First-principles data

Within r²SCAN+rVV10//rev-vdW-DF2, the reaction Ru(C2H5)(Cp)* → Ru(C2H5)* + (Cp)* on Ru(10-15) (remark: the same calculation in rev-vdW-DF2 missed its lab check) is found to have a barrier height from the adsorbed reactant to the transition state of 0.23 eV.
Within rev-vdW-DF2, the elementary step WO2Cl* + * → WOCl* + O* on W(110) (remark: this method missed its lab check) is found to have a barrier height from the adsorbed reactant to the transition state of 0.15 eV.
Within rev-vdW-DF2, the reaction Mo((CH3)3CN)2(N(CH3)2)2* → Mo((CH3)3CN)(N(CH3)2)2* + (CH3)3CN* on Mo(110) precovered with 2.3 (CH3)3CN per nm² (1.75 nm² of surface per periodic cell) (remark: this method missed its lab check on clean surfaces' barriers) is found to have a barrier height from the adsorbed reactant to the transition state of 0.81 eV, an apparent activation barrier, referenced to the gas-phase reactant of -0.81 eV and a ΔΔE_TS (covered − clean, each vs. gas phase) of 3.41 eV.
the reaction Ta(N(CH3)2)3(NH3)* → Ta(N(CH3)2)3* + NH3* on N-terminated ε-TaN(10-11) was studied in r²SCAN+rVV10//rev-vdW-DF2 (remark: the same calculation in rev-vdW-DF2 missed its lab check), where its barrier height from the adsorbed reactant to the transition state equals 0.64 eV.
Within r²SCAN+rVV10//rev-vdW-DF2, CCCC(ads) → 2 C2(ads) on Al3Ta(110) with Al termination (remark: the same calculation in rev-vdW-DF2 missed its lab check) is found to have a barrier height from the adsorbed reactant to the transition state of 0.68 eV.
Within optB88-vdW//rev-vdW-DF2, SiICH3* → SiCH3* + I* on the Si-terminated tetragonal WSi2(112) surface (remark: the same calculation in rev-vdW-DF2 missed its lab check; the saddle is mainly another motion than the bond's breaking) is found to have a barrier height from the adsorbed reactant to the transition state of 0.15 eV.
the reaction Pt(MeCp)(CH3)* → Pt(CH3)* + (MeCp)* on Pt(111) was studied in optB88-vdW//rev-vdW-DF2 (remark: the same calculation in rev-vdW-DF2 missed its lab check), where its barrier height from the adsorbed reactant to the transition state equals 0.52 eV.
the reaction CHCCCHCHC* → CCHCHC* + CHC* on Ir(211) was studied in rev-vdW-DF2 (remark: this method missed its lab check), where its barrier height from the adsorbed reactant to the transition state equals 1.07 eV.
Within optB88-vdW//rev-vdW-DF2, the CH2NCH* → CH2NC* + H* step on the Si-terminated IrSi(011) slab (axes b < a < c) (remark: the same calculation in rev-vdW-DF2 missed its lab check) is found to have a barrier height from the adsorbed reactant to the transition state of 0.78 eV.
the reaction SiH2F* → SiHF* + H* on Ni-terminated δ-Ni2Si(100) (axes b < a < c) was studied in optB88-vdW//rev-vdW-DF2 (remark: the same calculation in rev-vdW-DF2 missed its lab check), where its barrier height from the adsorbed reactant to the transition state equals 0.35 eV.
the reaction cyclo[C(O)CCHCHCCHCHCH2]* → CCHCHCCHCHCH2CO* on Rh(211) was studied in RPBE//rev-vdW-DF2, where its barrier height from the adsorbed reactant to the transition state equals 0.34 eV.
Within r²SCAN+rVV10//rev-vdW-DF2, cyclo[CH2CHCHCH2CHCHCHCH]* → cyclo[CH2CHCHCHCHCHCHCH]* + H* on Cu(111) (remark: the same calculation in rev-vdW-DF2 missed its lab check) is found to have a barrier height from the adsorbed reactant to the transition state of 0.85 eV and an apparent activation barrier, referenced to the gas-phase reactant of -0.51 eV.
Within r²SCAN+rVV10//rev-vdW-DF2, Mo(NH3)Br4* → Mo(NH3)Br3* + Br* on the Mo/N-terminated β-Mo2N(001) surface (remark: the same calculation in rev-vdW-DF2 missed its lab check; may include the slab's own magnetism; further bonds break past the saddle) is found to have a barrier height from the adsorbed reactant to the transition state of 0.34 eV.
Within r²SCAN+rVV10//rev-vdW-DF2, the reaction AlH(CH3)2* → AlH(CH3)* + CH3* on Al-terminated θ-CuAl2(001) precovered with 15.7 Al per nm² (1.46 nm² of surface per periodic cell) (remark: the same calculation in rev-vdW-DF2 missed its lab check on clean surfaces' barriers) is found to have a barrier height from the adsorbed reactant to the transition state of 0.35 eV, a reverse activation energy relative to the separately adsorbed products of 0.54 eV, an apparent activation barrier, referenced to the gas-phase reactant of -1.25 eV and a ΔΔE_TS (covered − clean, each vs. gas phase) of 0.36 eV.
PO* dissociation to O* and P* on the Al/Ir-terminated IrAl(110) surface was studied in rev-vdW-DF2 (remark: this method missed its lab check), where its barrier height from the adsorbed reactant to the transition state equals 0.58 eV.
Within RPBE//rev-vdW-DF2, the reaction CH2CHC(a) → CHCHC(a) + H(a) on Al-terminated γ-TiAl(110) is found to have a barrier height from the adsorbed reactant to the transition state of 1.01 eV.
Within rev-vdW-DF2, the elementary step SiClOC(CH3)(CHC(CH3)(O))* → SiOC(CH3)(CHC(CH3)(O))* + Cl* over the Co/Si-terminated CoSi(100) slab (remark: this method missed its lab check; a lower path, on which other bonds change too, may exist) is found to have a barrier height from the adsorbed reactant to the transition state of 0.60 eV.
Within r²SCAN+rVV10//rev-vdW-DF2, Ti(CH3)Cl2* → Ti(CH3)Cl* + Cl* on the Si-terminated C54-TiSi2(111) surface (remark: the same calculation in rev-vdW-DF2 missed its lab check; a pose that displaces a surface atom is lower) is found to have a barrier height from the adsorbed reactant to the transition state of 0.33 eV.
Within r²SCAN+rVV10//rev-vdW-DF2, the reaction Hf(N(CH3)2)2(NH3)* → Hf(N(CH3)2)(NH3)* + N(CH3)2* on Hf/N-terminated HfN(100) (remark: the same calculation in rev-vdW-DF2 missed its lab check; the program warned about an electronic state) is found to have a barrier height from the adsorbed reactant to the transition state of 1.49 eV.
the elementary step CH2OH* → CH2* + OH* on the Ru/Si-terminated (110) surface of RuSi in the CsCl structure type was studied in RPBE//rev-vdW-DF2, where its barrier height from the adsorbed reactant to the transition state equals 0.34 eV.
Within optB88-vdW//rev-vdW-DF2, Mo–I bond cleavage (MoI* → Mo* + I*) on the Si termination of hexagonal MoSi2(10-11) (remark: the same calculation in rev-vdW-DF2 missed its lab check; the surface itself rearranges; the saddle is mainly another motion than the bond's breaking) is found to have a barrier height from the adsorbed reactant to the transition state of 1.06 eV.
the reaction SiHCl* → SiH* + Cl* on Co(0001) was studied in r²SCAN+rVV10//rev-vdW-DF2 (remark: the same calculation in rev-vdW-DF2 missed its lab check), where its barrier height from the adsorbed reactant to the transition state equals 0.03 eV.
cyclo[C(CH2CH3)(SiCl2)CHCHCHCH]_ads → cyclo[C(CH2CH3)(SiCl)CHCHCHCH]_ads + Cl_ads at the Ni/Si-terminated NiSi(111) surface was studied in r²SCAN+rVV10//rev-vdW-DF2 (remark: the same calculation in rev-vdW-DF2 missed its lab check; the saddle has no imaginary mode on a rigid slab; the barrier may be too low, as DFT didn't follow the whole path), where its barrier height from the adsorbed reactant to the transition state equals 0.18 eV.